Calculations on MgNi5Sb [P4/mmm] with r²SCAN+SOC yield a MCA constant of 0.29 MJ/m³ and a magnetic anisotropy energy (MAE) of 0.034 meV per magnetic atom. With hybrid DFT (HSE06), we obtain for NaMn3O8 [C2/m] a calculated band gap of 0.59 eV. Calculations on p-type carriers in SrNiO3 (strontium nickelate) [P6_3mc] with HSE06+SOC yield a Seebeck coefficient α for a doping density of 1e+18/cm³ at room temperature of 626 μV/K, a Seebeck coefficient α for a doping density of 1e+19/cm³ at room temperature of 429 μV/K, a Seebeck coefficient α for a doping density of 1e+20/cm³ at room temperature of 243 μV/K and a Seebeck coefficient α for a doping density of 1e+21/cm³ at room temperature of 138 μV/K. With r²SCAN+SOC, we obtain for p-type carriers in AlPSe4 [P-42c] a largest ratio of power factor to scattering time at room temperature of 4.0 ×10¹⁰ W/(m K² s), a largest ratio of power factor to scattering time at 600 K of 9.8 ×10¹⁰ W/(m K² s) and a largest ratio of power factor to scattering time at 900 K of 15 ×10¹⁰ W/(m K² s). With r²SCAN+U, we obtain for EuGe [Cmcm] a θ_CW of 83 K. With r²SCAN+rVV10 with HSE06 band edges, we obtain for a PbTi3O7(001)/AgCuS(001) junction a VBO (PbTi3O7 relative to AgCuS) of -1.41 eV and a CBO (PbTi3O7 relative to AgCuS) of 0.72 eV. Calculations on SmPdIn [P-62m] with DFT (r2SCAN) yield a lowest plasmon frequency of 11.92 eV and a spectral width of the hyperbolic regime of 0.00 eV. Calculations on Ag4AuZn3 [Pmm2] with DFT (r2SCAN) yield an electric field gradient V_zz at Au of 3.34 ×10²¹ V/m², an EFG asymmetry parameter η at the Au site of 0.39, an absolute value of the nuclear quadrupole coupling constant of gold of 44.2 MHz and a highest pure quadrupole resonance frequency of gold of 22.6 MHz. Calculations on an oxygen divacancy (Va_O–Va_O) in rhombohedral perovskite lanthanum aluminate with hybrid DFT (HSE06) yield a (2+/4+) thermodynamic transition level above the valence band edge of 3.40 eV, a (2+/4+) thermodynamic transition level below the conduction band edge of 2.06 eV, a (+/2+) thermodynamic transition level above the valence band edge of 3.66 eV, a (+/2+) thermodynamic transition level below the conduction band edge of 1.80 eV, a (0/+) thermodynamic transition level above the valence band edge of 3.94 eV and a (0/+) thermodynamic transition level below the conduction band edge of 1.52 eV. Calculations on the 193Ir nuclear gamma resonance (NGR) spectrum of Ca2IrPdSn4 [Amm2] with DFT (r2SCAN) yield a Mössbauer quadrupole splitting of iridium of -1.62 mm/s, an electric field gradient V_zz at Ir of -10.0 ×10²¹ V/m² and an EFG asymmetry parameter η at the Ir site of 0.57. Calculations on K2AmTeO6 [Fm-3m] with DFT (r2SCAN) yield an atomization energy per atom of 4.36 eV/atom and a calculated density of 6.38 g/cm^3. Calculations on Ti3O3N2 [Cm] with r²SCAN+SOC yield an intrinsic σ/τ at 900 K of 6.3e-05 ×10¹⁸ per Ω m s.